DFT results

formula & system & method & remark & result \\
\hline
Ge–O scission in Ge(OH)₃-OH(aq) by F⁻(aq) & 1 M etchant, 3 more waters treated explicitly, associative channel & r²SCAN-D4/SMD//B3LYP-D4 & this method missed its lab check & free energy of the adduct intermediate relative to the isolated reactants at 25 °C 2.9 kJ/mol; ΔG(TS2, Ge–O cleavage + 2 H transfers) vs. separated reactants at 25 °C 54.3 kJ/mol; Gibbs free energy change from the separated reactants to the product complex at 25 °C 32.5 kJ/mol \\
aqueous cleavage of the Si-O bond of SiH-O at a corner of the cage Si4O6, whose other corners bear H (a cluster model of hydrogen silsesquioxane) by H3PO4 & 1 M etchant, 3 more waters treated explicitly, associative channel & ωB97M-V/C-PCM//B3LYP-D4 & this method missed its lab check & free energy of the adduct intermediate relative to the isolated reactants at 25 °C 26.4 kJ/mol \\